Computed values

r2SCAN+rVV10 run on monoclinic lanthanum carbide LaC4 in No. 12 finished: volumetric mass density = 4.91 g/cm^3, atomisation energy per atom = 7.25 eV/atom, total DOS at the Fermi energy = 0.263 per eV per atom
r2SCAN+U+rVV10 run on triclinic Cu13O12(O2) in No. 2 finished: volumetric mass density = 6.47 g/cm^3, formation energy with respect to competing phases = 49 meV/atom
GGA-PBEsol run on tetragonal strontium ruthenium silicide SrRuSi in No. 129 finished: volumetric mass density = 5.29 g/cm^3, formation energy with respect to competing phases = -27 meV/atom, total DOS at the Fermi energy = 0.41 per eV per atom
HSE run on triclinic bismuth tantalum rhenium oxide Bi12Ta3ReO28 in No. 1 finished: volumetric mass density = 9.25 g/cm^3
r2SCAN+rVV10 run on tetragonal LiCuCdSiSe4 in No. 82 finished: volumetric mass density = 4.82 g/cm^3, formation energy with respect to competing phases = 7 meV/atom, atomisation energy per atom = 3.54 eV/atom
r²SCAN run on monoclinic lanthanum nickel silicide La2NiSi in No. 11 finished: volumetric mass density = 6.25 g/cm^3, formation energy with respect to competing phases = 20 meV/atom, atomisation energy per atom = 4.88 eV/atom, total DOS at the Fermi energy = 0.68 per eV per atom
HSEsol run on tetragonal Cu16Hg8Si7PoTe32 in No. 111 finished: volumetric mass density = 6.67 g/cm^3, formation energy with respect to competing phases = 13 meV/atom
r²SCAN run on rhombohedral Al28SiC20 in No. 146 finished: volumetric mass density = 2.92 g/cm^3, atomisation energy per atom = 5.38 eV/atom
r²SCAN run on monoclinic tantalum vanadium carbide Ta2VC3 in No. 12 finished: volumetric mass density = 11.79 g/cm^3, formation energy with respect to competing phases = 45 meV/atom, atomisation energy per atom = 7.85 eV/atom, total DOS at the Fermi energy = 0.31 per eV per atom
r²SCAN run on Co2IrPt in Pmma finished: volumetric mass density = 16.10 g/cm^3, formation energy with respect to competing phases = 48 meV/atom, atomisation energy per atom = 5.58 eV/atom, total DOS at the Fermi energy = 0.76 per eV per atom
r²SCAN run on rhombohedral cobalt sulfide CoS in No. 160 finished: volumetric mass density = 5.74 g/cm^3, formation energy with respect to competing phases = 142 meV/atom, atomisation energy per atom = 4.21 eV/atom, total DOS at the Fermi energy = 0.36 per eV per atom; vs experimental value: CoS (P63/mmc): density 5.45 g/cm³ (sulfur-rich CoS1+x, x = 0.04-0.13), cohesive energy 4.1 eV per atom
GGA-PBEsol run on tetragonal KSc2OTe2 in No. 123 finished: volumetric mass density = 4.47 g/cm^3, formation energy with respect to competing phases = 21 meV/atom, total DOS at the Fermi energy = 0.41 per eV per atom
r²SCAN run on monoclinic strontium iridium beryllium boride SrIr2BeB in No. 15 finished: volumetric mass density = 10.08 g/cm^3, formation energy with respect to competing phases = 25 meV/atom, atomisation energy per atom = 5.80 eV/atom, total DOS at the Fermi energy = 0.24 per eV per atom
r²SCAN run on monoclinic potassium palladium niobium oxide KPdNb7O19 in No. 7 finished: volumetric mass density = 5.11 g/cm^3, formation energy with respect to competing phases = 39 meV/atom, atomisation energy per atom = 6.39 eV/atom
r²SCAN run on SrRuIn4 in Pmma finished: volumetric mass density = 7.36 g/cm^3, formation energy with respect to competing phases = 70 meV/atom, atomisation energy per atom = 3.30 eV/atom, total DOS at the Fermi energy = 0.61 per eV per atom
r2SCAN+U+rVV10 run on orthorhombic lithium vanadium oxide Li3VO4 in No. 31 finished: volumetric mass density = 2.72 g/cm^3, formation energy with respect to competing phases = -150 meV/atom
r²SCAN run on monoclinic GeSi5N8 in No. 6 finished: volumetric mass density = 3.60 g/cm^3, formation energy with respect to competing phases = 12 meV/atom, atomisation energy per atom = 5.75 eV/atom
r2SCAN+rVV10 run on Sm3Sc(HO2)(SeO4)4(OH)3·4H2O in P1 finished: volumetric mass density = 4.15 g/cm^3, formation energy with respect to competing phases = 28 meV/atom
r²SCAN run on IrSiAsP in P21/c finished: volumetric mass density = 8.02 g/cm^3, formation energy with respect to competing phases = 66 meV/atom, atomisation energy per atom = 5.04 eV/atom
r2SCAN+rVV10 run on rhombohedral MgAl2Te2S2 in No. 166 finished: volumetric mass density = 3.62 g/cm^3, formation energy with respect to competing phases = 11 meV/atom, atomisation energy per atom = 3.96 eV/atom
r²SCAN run on NaGdCuGe24Si32P5 in P1 finished: volumetric mass density = 3.76 g/cm^3, atomisation energy per atom = 4.19 eV/atom
r2SCAN+rVV10 run on NaCr4Ru(CO)20(C2HNF2)3(CN)F2 in P1 finished: volumetric mass density = 2.14 g/cm^3, formation energy with respect to competing phases = 509 meV/atom, atomisation energy per atom = 5.46 eV/atom
r²SCAN run on Na4MgCl6 in R-3c finished: volumetric mass density = 2.20 g/cm^3, formation energy with respect to competing phases = 60 meV/atom, atomisation energy per atom = 3.32 eV/atom
r²SCAN run on Mn2Fe2BSb2 in I4/m finished: volumetric mass density = 7.67 g/cm^3, atomisation energy per atom = 3.96 eV/atom, total DOS at the Fermi energy = 0.489 per eV per atom
r²SCAN run on Bi2NiGeO6 in R3 finished: volumetric mass density = 8.95 g/cm^3, formation energy with respect to competing phases = 66 meV/atom, atomisation energy per atom = 4.42 eV/atom
r²SCAN run on cubic potassium lithium gadolinium hydride K2LiGdH6 in No. 225 finished: volumetric mass density = 2.60 g/cm^3, formation energy with respect to competing phases = 161 meV/atom, atomisation energy per atom = 2.45 eV/atom
r²SCAN run on trigonal Ra3Ga3NbSi2O14 in No. 150 finished: volumetric mass density = 6.13 g/cm^3, formation energy with respect to competing phases = -15 meV/atom, atomisation energy per atom = 5.80 eV/atom
r²SCAN run on orthorhombic potassium hafnium selenide K2Hf2Se5 in No. 36 finished: volumetric mass density = 5.28 g/cm^3, formation energy with respect to competing phases = 75 meV/atom, atomisation energy per atom = 4.50 eV/atom
r2SCAN+rVV10 run on rhombohedral K2Ca2YCu4Sn4 in No. 166 finished: volumetric mass density = 4.47 g/cm^3, atomisation energy per atom = 3.52 eV/atom, total DOS at the Fermi energy = 0.628 per eV per atom
r²SCAN run on orthorhombic barium silver silicide Ba2AgSi3 in No. 70 finished: volumetric mass density = 4.84 g/cm^3, formation energy with respect to competing phases = -100 meV/atom, atomisation energy per atom = 4.01 eV/atom
r²SCAN run on La2Tl in P63/mmc, no spin finished: volumetric mass density = 8.15 g/cm^3, atomisation energy per atom = 3.72 eV/atom, total DOS at the Fermi energy = 1.414 per eV per atom
r²SCAN run on hexagonal magnesium scandium telluride Mg2Sc2Te5 in No. 194 finished: volumetric mass density = 4.93 g/cm^3, formation energy with respect to competing phases = 49 meV/atom, atomisation energy per atom = 3.76 eV/atom